Simulation summary

orthorhombic barium yttrium sulfide BaY2S4 (space group Pnma, orthorhombic), temperature: 300 K | r2SCAN+rVV10 | frequency below which heat is carried (50%): 48 cm-1 | frequency below which heat is carried (90%): 123 cm-1
Ba4Ga6O12S (space group I-43m) | r2SCAN meta-GGA (remark: signs depend on the cell's orientation) | piezoelectric strain coefficient (d14): 9.4 pC/N
CuInGa4Se8 (space group P-42m) | r2SCAN and r2SCAN+rVV10 | highest polar longitudinal frequency: 285 cm-1
orthorhombic La2SnO2S3 (space group Pnma, orthorhombic), free carriers (electrons) | r2SCAN+SOC | highest power factor over relaxation time (with a coefficient of at least 100 microvolt per K, 300 K): 2.6 ×10¹⁰ W/(m K² s) | highest power factor over relaxation time (with a coefficient of at least 100 microvolt per K, 600 K): 7.6 ×10¹⁰ W/(m K² s)
triclinic ruthenium phosphide RuP3 (space group P-1, triclinic) | r2SCAN meta-GGA | rms displacement along one axis at 298 K (Ru): 0.048 Å | rms displacement along one axis at 298 K (P): 0.059 Å
hexagonal Zn15Ga intermetallic (space group P-6m2, hexagonal) | r2SCAN meta-GGA | plasma energy: 8.0 eV | root mean square Fermi speed: 1.34 ×10⁶ m/s | coupling weighted logarithmic mean phonon energy: 8.0 meV | coupling weighted root mean square phonon energy: 12 meV | lambda times mean square phonon energy: 87 meV² | phonon energy below which half of lambda lies: 7.4 meV
orthorhombic lanthanum bismuth aluminum oxide LaBiAl2O6 (space group Imm2, orthorhombic) | r2SCAN meta-GGA (remark: signs depend on the cell's orientation) | ions' part of the Pockels coefficient (r51): 32.9 pm/V | ions' part of the Pockels coefficient (r33): 12.4 pm/V | ions' part of the Pockels coefficient (r13): 8.53 pm/V | ions' part of the Pockels coefficient (r42): 5.01 pm/V | ions' part of the Pockels coefficient (r23): 2.13 pm/V
trigonal ZrSeS (space group P3m1, trigonal) | r2SCAN+rVV10 | energy above hull: 0.0 meV/atom | cohesive energy: 5.60 eV/atom | density: 4.62 g/cm³
tetragonal zirconium iridium silicide Zr2IrSi2 (space group P4/mbm, tetragonal) | PBEsol+SOC | phonon-limited resistivity at 300 K: 81.0 μΩ cm
cubic Ba2CoTeO6 (space group Fm-3m, cubic) | r2SCAN+U and HSE06 | strongest infrared line: 600 cm-1 | strongest infrared line's intensity: 2689 km/mol | total infrared intensity: 7132 km/mol | highest polar longitudinal frequency: 696 cm-1
tetragonal CoAsO4 (space group I4_1md, tetragonal) | r2SCAN+U (remark: signs depend on the cell's orientation) | piezoelectric stress coefficient (e15): -0.38 C/m² | piezoelectric stress coefficient (e31): 0.03 C/m² | piezoelectric stress coefficient (e33): -0.06 C/m²
orthorhombic BaMgTe2O7 (space group Ama2, orthorhombic) | r2SCAN meta-GGA | vibrational free energy (50 K): 66 meV/atom | vibrational free energy (100 K): 64 meV/atom | vibrational free energy (200 K): 54 meV/atom | vibrational free energy (298 K): 37 meV/atom | vibrational free energy (600 K): -53 meV/atom | vibrational free energy (1000 K): -227 meV/atom
trigonal scandium aluminum fluoride Sc2AlF9 (space group P-3m1, trigonal), free holes | HSE06+SOC | highest power factor over relaxation time (300 K): 35 ×10¹⁰ W/(m K² s) | highest power factor over relaxation time (600 K): 46 ×10¹⁰ W/(m K² s) | highest power factor over relaxation time (900 K): 49 ×10¹⁰ W/(m K² s)
SbB2O4F (space group P32), at 300 K | r2SCAN meta-GGA | frequency below which heat is carried (50%): 52 cm-1 | frequency below which heat is carried (90%): 276 cm-1
orthorhombic barium tin sulfide BaSnS3 (space group Pnma, orthorhombic) | r2SCAN+rVV10 and r2SCAN | electron Frohlich coupling: 1.57 | electron polaron binding: 51 meV | electron polaron mass: 1.0 m_e | mean longitudinal polar phonon: 32 meV
cubic CaCu3Ga2Sb2O12 (space group Pn-3, cubic) | r2SCAN meta-GGA | energy above hull: 32 meV/atom | cohesive energy: 4.58 eV/atom | density: 6.45 g/cm³ | formation energy with spin-orbit coupling: -1.649 eV/atom
triclinic ZnGa2Te2Se2 (space group P1, triclinic) | r2SCAN+rVV10 (remark: without LO-TO splitting) | highest zone-center phonon: 242 cm⁻¹
Ca3PCl3 perovskite, temperature: 300 K | r2SCAN+rVV10 | cubic forces at classical thermal displacements percent of harmonic: 18 | four phonon percent of heat carrying phonons scattering: 25 | tunnelling percent of conductivity: 5
rhombohedral Y2CSe (space group R-3m, rhombohedral), temperature: 300 K | r2SCAN meta-GGA | lattice thermal conductivity within one 100 nm grain (a): 7.0 W/(m K) | lattice thermal conductivity within one 100 nm grain (b): 7.0 W/(m K) | lattice thermal conductivity within one 100 nm grain (c): 6.5 W/(m K)
rhombohedral MgPt(BO3)2 (space group R-3, rhombohedral) | r2SCAN meta-GGA | rms displacement at 298 K (O, c): 0.080 Å | rms displacement at 298 K (O, perpendicular to c): 0.063 Å
Al2SiO5 (space group Pnnm), holes | r2SCAN+SOC | Seebeck coefficient at 600 K (doping 1e+18 per cm³): 777 μV/K | Seebeck coefficient at 600 K (doping 1e+19 per cm³): 579 μV/K | Seebeck coefficient at 600 K (doping 1e+20 per cm³): 382 μV/K | Seebeck coefficient at 600 K (doping 1e+21 per cm³): 191 μV/K
Fe2O2(TeO3) (space group P21/c), at 600 K | r2SCAN+U | lattice thermal conductivity: 2.5 W/(m K) | isotopically pure lattice thermal conductivity: 2.5 W/(m K) | lattice thermal conductivity in 100 nm grains: 2.0 W/(m K) | lattice thermal diffusivity: 0.80 mm²/s | isochoric heat capacity: 3.05 MJ/(m³ K) | heat capacity weighted anharmonic linewidth percent of frequency: 5.0
orthorhombic barium calcium zinc antimonide BaCaZnSb2 (space group Cmc2_1, orthorhombic) | HSE06+SOC | undoped Seebeck coefficient (300 K): -46 μV/K | undoped Seebeck coefficient (600 K): -51 μV/K | undoped Seebeck coefficient (900 K): -49 μV/K
tetragonal YbBi2O4Br (space group P4/mmm, tetragonal) | r2SCAN meta-GGA | magnetic moment: 0.00 μB per atom